Computed values

Calculations on the third intermediate in the aqueous oxidation of the Al-P bond of Al(OH)2(H2O)-PH2 (a cluster model of AlP) by H2O2 (3 further explicit waters, etchant at 1 mol/L, multistep oxidation; at this point: with the bond whole and a new group other than water on the metal) with ωB97M-V/SMD//B3LYP-D4 yield a WBI of the Al–P bond to the leaving group of 0.34, an intrinsic atomic orbital (IAO) charge on the Al center of 1.40 e and an IAO charge on the leaving P of 0.18 e. Calculations on the first transition state for Al–P bond cleavage in Al(OH)2(H2O)-PH2 (AlP cluster model) by HF in water (3 further explicit waters, etchant at 1 mol/L, a path on which the metal first binds the new group; at this point: Al-F forms and 3 H transfers) with ωB97M-V/SMD//B3LYP-D4 yield a WBI of the Al–P bond to the leaving group of 0.82, an intrinsic atomic orbital (IAO) charge on the Al center of 1.32 e, an IAO charge on the leaving P of -0.37 e and a bond order (Wiberg) of the nascent Al–F bond of 0.11.